Simulation summary

crystal	symmetry	case	functional	d(Si–C) of the most stretched bond at shear strain γ = 17.5% [Å]	d(Si–C) of the most stretched bond at shear strain γ = 21% [Å]	d(Si–C) of the most stretched bond at shear strain γ = 24.5% [Å]	d(Si–C) of the most stretched bond at shear strain γ = 28% [Å]	d(Si–C) of the most stretched bond at shear strain γ = 31.5% [Å]	d(Si–C) of the most stretched bond at shear strain γ = 35% [Å]
hexagonal carborundum (SiC)	P6₃mc	B4 structure, fully relaxed (pure) shear in the (0001)[2-1-10] system	DFT (r2SCAN)	1.942	1.955	1.968	1.980	1.988	1.995